Computed values

Sc3B4S (space group #166) was studied in r²SCAN, where its formation energy per atom equals -1.14 eV atom⁻¹.

Within r²SCAN, SrCo2Ge2O7 (space group #63) is found to have a formation energy per atom of -1.87 eV atom⁻¹.

Within GGA-PBEsol, V2Pd (space group #129) is found to have a formation energy per atom of -0.19 eV atom⁻¹.

Sr3SnSeS3 (space group #8) was studied in HSE06, where its formation energy per atom equals -1.83 eV atom⁻¹.

Within r²SCAN+rVV10, K2ZnPF (space group #194) is found to have a formation energy per atom of -1.52 eV atom⁻¹.

NiCuAu2 (space group #225) was studied in r²SCAN, where its formation energy per atom equals 0.04 eV atom⁻¹.

Within r²SCAN, AlB2-type TiB2 (space group P6/mmm) is found to have a formation energy per atom of -1.11 eV atom⁻¹. Measurements on it find a formation enthalpy of -77.4 kcal/mol (298 K, oxygen bomb calorimetry).

CuGaBr2Cl2 (space group #5) was studied in r²SCAN+D4, where its formation energy per atom equals -0.95 eV atom⁻¹.

ZnCN2 (space group R-3m) was studied in HSE06, where its formation energy per atom equals -0.01 eV atom⁻¹.

Within r²SCAN+rVV10, LiTlSe (space group #129) is found to have a formation energy per atom of -0.89 eV atom⁻¹.

Within r²SCAN, RbNa(IO3)2 (space group #14) is found to have a formation energy per atom of -0.94 eV atom⁻¹.

NaSrTi2VSiO10 (space group #5) was studied in r²SCAN, where its formation energy per atom equals -3.06 eV atom⁻¹.

Within r²SCAN+rVV10, HgNbTe2 (space group #187) is found to have a formation energy per atom of -0.37 eV atom⁻¹.

CaCd2As2 (space group #164) was studied in HSE06, where its formation energy per atom equals -0.69 eV atom⁻¹.

LiBrF2 (space group #12) was studied in r²SCAN+rVV10, where its formation energy per atom equals -1.79 eV atom⁻¹.

Within GGA-PBEsol, ThOs2Al (space group #166) is found to have a formation energy per atom of -0.29 eV atom⁻¹.